formula  symmetry  system  method  remark  result
Cu1 Hf1 Pd1  P4/mmm  -  MACE-MPA-0 (machine-learned potential)  -  formation energy -0.5 eV per atom
Sb1 Sc5 Sn2  I4/mcm  neutral Sb antisite on the Sc site (Sb_{Sc}) (14-fold site), supercell of 32 atoms  r2SCAN+SOC  doubtful: the average over energy may be far from the value at the Fermi level itself, and can even change the other way  density of states within about 0.4 eV of the Fermi level 0.926 states/eV per atom
Ru2 Ta3 W1  P4/mmm  -  GGA-PBEsol  -  formation energy -0.3 eV per atom
MnAuO3  P21/m  (100) surface, 13.3 Å film  r2SCAN+rVV10  not the ground state  largest spin moment on one atom 3.366 μB
Al2 Co3 Ni1 Pt4  Amm2  -  PBEsol+DMFT  -  calculated band gap 0.0 eV
Ba1 Mg1 Si1  Pnma  neutral vacancy on the Si sublattice (V_{Si}), relative to the pure elements, supercell of 24 atoms  HSE  doubtful: it includes the strain energy of another functional's geometry  formation energy 2.1 eV
N2 Zr3  C2/m  Hf substituting for Zr (Hf_{Zr}) (site 1 of 2), 1 in every 21 substituted  DFT-LDA  -  density of states within about 0.4 eV of the Fermi level 0.444 states/eV per atom
In2 S2 Se1  C2/c  (001)-oriented surface, d_slab = 14.9 Å  HSE  -  calculated band gap 1.5 eV